Simulation summary

r2SCAN+rVV10 run on lone Sc atom on a substrate-free pristine 1T-TiS₂ single layer, at the transition state for passing through (remark: the spin state depends on the k-mesh) finished: Hirshfeld spin moment of Sc = 0.29 μB, net spin moment = 2.17 μB
DFT-r2SCAN run on low-density amorphous SiO₂ with a single Al interstitial, charge 0, mean over cells (remark: the glass is a bond-switching model) finished: Bader charge of aluminum (Al) at the beginning of the diffusion hop = 2.59 e, initial-state total magnetic moment for migration = 1 μB, first-neighbor distance of Al at the starting point of the migration path = 1.69 angstrom, strain energy of the amorphous host at the initial state of the hop = 11.66 eV
HISS + one-dimensional multiphonon theory with HSE06 coupling run on quartz (silica) (P3₂21), point defect P(Si), net spin 1 μB at charge 0 and 0 μB at charge -1, in a metastable form at charge 0 (remark: one charge is never the lowest (negative U); one vibration describes it poorly; other routes probably dominate; depends on where the coupling is taken; such values missed their lab check badly, and real capture can be far faster) finished: hole capture cross section by direct multiphonon emission at 300 K for the defect in charge state -1 = 1.4e-23 cm²
r2SCAN+rVV10 run on clean Si(001)-2×1, strained by −3.0% in its plane, neutral C atom on Si's site, 2.22 nm² cell (remark: its k-points omit Γ, so the gap may be too wide) finished: highest occupied level of the slab (with C in the top atomic layer, relative to vacuum) = -5.23 eV, lowest unoccupied level of the slab (with C in the top atomic layer, relative to vacuum) = -4.60 eV, highest occupied level of the slab (with C in the second atomic layer, relative to vacuum) = -5.28 eV, lowest unoccupied level of the slab (with C in the second atomic layer, relative to vacuum) = -4.63 eV